{"compound": "HfTa5N6", "space_group": "P-3m1", "system": "point defect V(Hf)^{0}, 48-atom host supercell", "method": "r2SCAN", "average outward movement of the atoms coordinating the defect site [Å]": 0.016, "largest atomic shift in the host crystal [Å]": 0.202}
{"compound": "BaSn2Ge2 (100) surface", "space_group": "I4/mmm", "system": "4.9 Å thick layer", "method": "PBEsol", "surface energy γ [J/m^2]": 0.5}
{"compound": "chalcopyrite cadmium tin arsenide", "system": "point defect Mn(Cd), 1 in every 8 substituted", "method": "r2SCAN", "calculated HOMO-LUMO gap [eV]": 0.000}
{"compound": "BaSrMg2In6", "space_group": "C222", "method": "r2SCAN", "B0 [GPa]": 41}
{"compound": "AuSe6Br2", "space_group": "P-1", "system": "point defect Te(Br), 1 in every 6 substituted", "method": "LDA", "DOS within ~0.4 eV of EF [states/eV per atom]": 0.310}
{"compound": "Nb2VMo (110) surface", "space_group": "F-43m", "system": "8.9 Å thick layer", "method": "WC", "DOS within ~0.2 eV of EF [states/eV per atom]": 1.120}
{"compound": "BaIr2Sn2 (100) surface", "space_group": "I4/mmm", "system": "6.7 Å thick layer", "method": "BEEF-vdW", "remark": "doubtful: it includes the strain energy of another functional's geometry", "surface energy γ [J/m^2]": 1.0}
{"compound": "NbOBrI2", "space_group": "C2", "system": "Sn substituting for Nb, 16.7% Sn", "method": "DD-r²SCANH", "calculated HOMO-LUMO gap [eV]": 0.000}